[HSE06] cubic boron nitride, C–C defect pair (C_B–C_B), charge +1, spin 1/2, about Cs symmetry, nucleus: B with 4 N at 1.55 to 1.57 Å, 2.34 Å from the atom with the most spin (remark: in a test radical the isotropic part was over 25% off the all-electron value): principal ¹¹B hyperfine coupling constant of smallest magnitude = 19.8 MHz, boron-11 HFC principal value (second largest in magnitude) = 21.3 MHz, principal ¹¹B hyperfine coupling constant with the largest absolute value = 26.0 MHz, core-polarization contribution to the ¹¹B isotropic hyperfine coupling constant = -1.06 MHz